Simulation summary

Q: What does OFR2 give for CoNi₃Cu₈ (P3̄m1) (remark: doubtful: it includes the strain energy of another functional's geometry)?
A: The alloy formation enthalpy from the P3̄m1 parent compounds NiCu₂ and CoCu₂ is 10.06 meV per atom.